Calculated properties

Task: estimate the rVV10 result for a two-dimensional crystal of BSe (boron monoselenide).
Answer: electron affinity 3.1 eV

Q: What does rev-vdW-DF2 give for a two-dimensional crystal of NbS2H?
A: The electron affinity is 4.5 eV.

Q: What does N12-SX give for a two-dimensional crystal of Sc2Se3 (scandium(III) selenide) (bilayer, parallel stacking, Se above subsurface Se)?
A: The electron affinity is 4.5 eV.

Task: estimate the HSE12 result for a two-dimensional crystal of PbAt2 (two monolayers stacked with a 180° twist, astatine above astatine).
Answer: electron affinity 3.7 eV

Task: estimate the r²SCAN+rVV10 result for a two-dimensional crystal of PbZnSe2 (remark: doubtful).
Answer: electron affinity 2.5 eV

Q: What does TASK give for a sheet of Sb2S2Te (two layers, turned 180°, S over S)?
A: The electron affinity is 4.4 eV.

Q: What does rVV10 give for a two-dimensional crystal of SiS2 (silicon disulfide) (parallel-stacked bilayer, S on top of S)?
A: The electron affinity is 5.3 eV.

Task: estimate the LDA result for a sheet of Sb2SSe2 (two layers, parallel, Se over S).
Answer: electron affinity 5.0 eV

Task: estimate the TASK result for a sheet of Pb2Bi2S5 (two layers, parallel, S over a deeper S).
Answer: electron affinity 4.6 eV

Task: estimate the vdW-DF-cx result for a sheet of LaFI2 (two layers, turned 180°, I over F).
Answer: electron affinity 3.9 eV

Task: estimate the HSE06@PBE result for a sheet of WSTe (two layers, parallel, S over Te) (remark: doubtful).
Answer: electron affinity 2.7 eV

Q: What does r²SCAN+D3(BJ) give for a two-dimensional crystal of VSe2H (double layer, interlayer rotation 180°, Se at the H top site)?
A: The electron affinity is 4.4 eV.

Q: What does r²SCAN+D3(BJ) give for a two-dimensional crystal of InGaSe2 (remark: doubtful)?
A: The electron affinity is 4.0 eV.

Q: What does HISS give for a two-dimensional crystal of Mg2Ga2S5?
A: The electron affinity is 3.4 eV.

Q: What does r²SCAN+rVV10 give for a two-dimensional crystal of In2SeS (double layer, interlayer rotation 180°, S at the Se top site) (remark: doubtful)?
A: The electron affinity is 4.3 eV.

Q: What does HSEsol give for a two-dimensional crystal of GaSe (gallium(II) selenide)?
A: The electron affinity is 3.6 eV.

Q: What does mTASK give for a sheet of Ge2SeTe (remark: doubtful)?
A: The electron affinity is 2.7 eV.

Q: What does r²SCAN give for a two-dimensional crystal of MgSnSi2O6 (parallel bilayer, Sn-on-Si stacking) (remark: doubtful)?
A: The electron affinity is 0.6 eV.

Q: What does LDA give for a two-dimensional crystal of GaTeSiAs (remark: doubtful)?
A: The electron affinity is 4.4 eV.

Q: What does HSE06+D3 give for a two-dimensional crystal of GaAlSeS (remark: doubtful)?
A: The electron affinity is 3.2 eV.

Q: What does r²SCAN+rVV10 give for a two-dimensional crystal of Po3Bi2?
A: The electron affinity is 4.4 eV.

Task: estimate the r²SCAN+D3(BJ) result for a sheet of Te2Se (two layers, parallel, Te over Se) (remark: doubtful).
Answer: electron affinity 5.4 eV

Task: estimate the LAK result for a sheet of CrSCl (two layers, parallel, Cl over Cl) (remark: doubtful).
Answer: electron affinity 5.7 eV